Computed values

HSE06 gives stannite-type GaZn2CuSe4 a computed band gap of 1.85 eV. r2SCAN+U predicts that Ni5MnO10B2 (Pnma) has a density of 5.31 g/cm³ and an energy above competing phases of -30 meV/atom. HSE06 gives Ta2Zn4O9 (P-3c1) a computed band gap of 4.77 eV. r²SCAN gives cubic perovskite NbBaO3 (Pm-3m) a density of 6.70 g/cm³, an energy above competing phases of -22 meV/atom and a cohesive energy of 6.50 eV/atom. r²SCAN predicts that Ba2Cu2Cd2S5 (C2/m) has a formation energy of -1.18 eV per atom. r²SCAN gives UCoAs2 (P4/nmm) a shear modulus of 65 GPa and a Young's modulus of 162 GPa. r²SCAN predicts that a H_i center in AlNi6Te2 (I4mm) has a binding energy of one added H atom of -0.12 eV, a volume that one added H atom takes up of 1.3 Å³ and a change of the cell's net moment with one H atom added of 0.00 μB. r2SCAN+rVV10 predicts that W2NbO8 (P21/m) has a magnetic moment of 0.00 μB per atom. derived from HSE06, and from the study of doping limits (r2SCAN, against HSE06's band edges) gives MgBa4Si2N6 (Fddd) a span between the two doping limits of 2.17 eV. r2SCAN+rVV10 gives Y2PbTe4 (C2/m) (elements: metals) an energy of the cheapest swap of two unlike atoms of 0.17 eV. r²SCAN predicts that B2O3 (R-3c) has a formation energy of -2.52 eV per atom. Experimentally, B2O3 (hexagonal, P3121) has a formation enthalpy of -1272 kJ/mol. r2SCAN+U gives the (10-2) surface of Fe8(AsO4)(PO4)7 (P1) a surface energy of 0.48 J/m². a hydrogen-like model (on r2SCAN's band mass) predicts that a S_P center in SnIn2ZnP4 (I-42m) (remark: a hydrogen-like estimate) has a defect's donor level by HSE06, below the conduction-band bottom of 0.01 eV and a defect's deepest level by HSE06, from the nearer band edge of 0.01 eV. HSE06 predicts that cesium lead iodide dibromide (CsPbIBr2) (Pnma) has a computed band gap of 3.43 eV. the study of a defect (r2SCAN, against HSE06's band edges) gives a Be_i center in MoBi14O24 (P1) a defect's formation energy in mid-gap, under the growth that favours it of 0.37 eV and an interstitial's formation energy in mid-gap, from its element of -3.45 eV. r²SCAN predicts that the (221) face of Nb2ScSi2 (P4/mbm) has a surface energy of 2.30 J/m². DD-RSH-CAM with spin-orbit coupling predicts that ZnCdMg2Se4 (I-42m) has a computed excess of the least direct gap over the band gap by DD-RSH-CAM of 0.00 eV. r²SCAN predicts that Nb3Ca13Si8O36 (P1) has a bulk modulus of 102 GPa. r²SCAN predicts that Rb2CuF5 (Pnma) has a mean surface energy of the equilibrium shape of 0.293 J/m², a share of the equilibrium shape on its main form of face of 37 %, a flatness of the equilibrium shape of 1.52, an elongation of the equilibrium shape of 1.5, a sphericity of the equilibrium shape of 0.86 and a formation energy of a 5 nm particle of -2.412 eV per atom. r²SCAN gives NiSc2Si (Amm2) a surface energy of the lowest termination of the easiest face of 1.33 J/m². r²SCAN gives the (025) face of Ni4MgO6 (Cmcm) a surface energy of 1.35 J/m². PET-MAD, by classical dynamics gives Ti2HfN4 (Cmcm) (temperature: 1600) a mean linear thermal expansion from 300 K to 1600 K in dynamics under a universal potential of 10.6 10⁻⁶/K. r²SCAN predicts that Na15Ge4 (I-43d) (remark: the magnetic order is undecided) has a largest atomic moment of 0.11 μB, a magnetisation of 0.02 T, a size of the spin polarisation at Fermi level of 53 % and a lead of parallel spins over the best other order of 2 meV per magnetic atom. r²SCAN predicts that Zr6ZnN4 (Cmcm) has a density of 7.07 g/cm³, an energy above competing phases of 18 meV/atom, a cohesive energy of 6.49 eV/atom and a states at Fermi level of 0.34 per eV per atom.